When Pt6Co5Cr [Immm] is calculated with r2SCAN+SOC, the magnetocrystalline anisotropy energy per unit volume is 1.53 MJ/m³, the MCA energy is 0.26 meV per magnetic atom, the magnetic anisotropy field H_K is 6.2 T, the magnetic hardness parameter κ is 2.22 and the theoretical maximum energy product is 78 kJ/m³. We ran r2SCAN+SOC on Cr4AlSiC2 [P-6m2] and found that its magnetocrystalline anisotropy energy per unit volume is 0.27 MJ/m³ and its MCA energy is 0.037 meV per magnetic atom.